Compound & Case & Functional & Remark & Result \\
\hline
In-Zn-O in the amorphous phase (In:Zn at. ratio 1:1) & Zn atom (bonded to 4 O at 1.90 to 2.06 Å) (the 2nd highest in coupling of 3 such), defect-free, quenched sample 6 & r2SCAN with semicore states & such values missed their lab check; a learned potential made the glass & electric quadrupole interaction constant C_Q(⁶⁷Zn) 27.0 MHz \\
amorphous In-Zn oxide (In:Zn = 1:2) & Zn atom (bonded to 3 O; to 4 O without the defect; 1.56 Å from the defect) at an O vacancy (charge 0; the missing O was bonded to 4 Zn; nearest metals Zn at 1.6 Å, Zn at 1.7 Å, Zn at 1.8 Å, Zn at 2.4 Å and Zn at 3.4 Å) & r²SCAN & such values missed their lab check; a learned potential made the glass & electric quadrupole interaction constant C_Q(⁶⁷Zn) 14.8 MHz; EFG asymmetry parameter η 0.73 \\